Ca6Ag5Si (Cmmm)
functional: r2SCAN meta-GGA
worst-axis ρ_0λ: 19.2 ×10⁻¹⁶ Ω m²

KCuPuBr6 (C2/c)
functional: r2SCAN+U+rVV10
nearest-neighbour bond length d(Cu–Br): 2.52 Å
nearest-neighbour bond length d(Pu–Br): 2.78 Å
nearest-neighbour bond length d(K–Br): 3.20 Å

CrSnSe4 (C2/m)
functional: r2SCAN+rVV10
unscreened plasma frequency: 2.00 eV
Fermi velocity v_F (rms): 2.60 ×10⁵ m/s
ρ_0λ product: 33.5 ×10⁻¹⁶ Ω m²
smallest principal plasma frequency: 1.21 eV
ω_p,max: 2.78 eV
ρ × λ (best axis): 17.3 ×10⁻¹⁶ Ω m²

Tl5Ce2F12 (C2/m)
functional: r2SCAN+U
magnetic moment: 0.05 μB per atom